Calculated properties

At the PBEsol level, B4PAsSb2 in R3m, #160 (remark: doubtful) shows a relative permittivity εr (electronic contribution, averaged over directions) of 10.68, an average lattice thermal conductivity at room temperature of 132.1 W/(m·K), a κL perpendicular to c at room temperature of 162.1 W/(m·K), a lattice thermal conductivity parallel to c (300 K) of 72.03 W/(m·K), a mean phonon thermal conductivity κph at room temperature, excluding phonon-isotope scattering of 156.8 W/(m·K) and a directionally averaged long-wavelength refractive index of 3.267.
According to r2SCAN, K3InP2 in Ibam, #72 (remark: doubtful) has a relative permittivity εr (electronic contribution, averaged over directions) of 5.768 and a directionally averaged long-wavelength refractive index of 2.402.
According to PBEsol, anatase (TiO2) (shear strain of +3% between the [001] and [100] directions) has a relative permittivity εr (electronic contribution, averaged over directions) of 6.663 and a directionally averaged long-wavelength refractive index of 2.581. In the lab, unstrained TiO2 (anatase, I41/amd) shows an electronic permittivity of 6.25 (single crystal, from square of refractive index) and a refractive index of 2.54 (at 550 nm).
According to r²SCAN+D4, Ba2CaB2O6 in C2/m has a relative permittivity εr (electronic contribution, averaged over directions) of 3.234 and a directionally averaged long-wavelength refractive index of 1.798.
According to r²SCAN+D3(BJ), Ba2SrSiO5 in I4/mcm, #140 has a relative permittivity εr (electronic contribution, averaged over directions) of 3.482, a directionally averaged long-wavelength refractive index of 1.866 and an optical anisotropy Δn (ne − no) of -0.031.
At the PBEsol level, BaSr2CaS4 in Cmmm, #65 shows a relative permittivity εr (electronic contribution, averaged over directions) of 5.030 and a directionally averaged long-wavelength refractive index of 2.243.
According to r2SCAN, BaAg2SiTeS2Se in Cm, #8 has a relative permittivity εr (electronic contribution, averaged over directions) of 6.485 and a directionally averaged long-wavelength refractive index of 2.547.
At the r2SCAN level, RbSc2Cl7 in Cmmm (-3% biaxial strain in the (001) plane) shows a relative permittivity εr (electronic contribution, averaged over directions) of 3.533 and a directionally averaged long-wavelength refractive index of 1.880.
At the r²SCAN+D4 level, Ca2ZnTe2S in Immm, #71 shows a relative permittivity εr (electronic contribution, averaged over directions) of 6.890 and a directionally averaged long-wavelength refractive index of 2.625.
At the r2SCAN level, PbMg4SeTe4 in I4/mmm, #139 (external pressure of 6 GPa) (remark: doubtful: two programs disagree under PBEsol) shows a relative permittivity εr (electronic contribution, averaged over directions) of 10.09 and a directionally averaged long-wavelength refractive index of 3.177.
At the r²SCAN+D3(BJ) level, Sr2ZnTe2F2 in P-4m2 (+3.6% biaxial strain in the (100) plane, other dimensions held) shows a relative permittivity εr (electronic contribution, averaged over directions) of 5.124 and a directionally averaged long-wavelength refractive index of 2.264.
At the r²SCAN+D3(BJ) level, NaCdPO4 in I-4, #82 ((100) plane strained biaxially by -3%) shows a relative permittivity εr (electronic contribution, averaged over directions) of 2.485 and a directionally averaged long-wavelength refractive index of 1.576.
According to LDA, Li2RhO2F in P-3m1 has a relative permittivity εr (electronic contribution, averaged over directions) of 5.345, a directionally averaged long-wavelength refractive index of 2.312 and an optical anisotropy Δn (ne − no) of -0.777.
At the PBEsol level, MgV2S6 in C2/m, #12 (+3% biaxial strain in (001), no Poisson relaxation) (remark: doubtful) shows a relative permittivity εr (electronic contribution, averaged over directions) of 10.49 and a directionally averaged long-wavelength refractive index of 3.239.
At the r²SCAN+D3(BJ)-ATM level, AgHgPSe4 in Pc, #7 shows a relative permittivity εr (electronic contribution, averaged over directions) of 8.380 and a directionally averaged long-wavelength refractive index of 2.895.
According to PBEsol+D3(BJ), CsSrInBr6 in P312, #149 (constrained to the CsSrInCl6 lattice) has a relative permittivity εr (electronic contribution, averaged over directions) of 3.148, a directionally averaged long-wavelength refractive index of 1.774 and an optical anisotropy Δn (ne − no) of -0.063.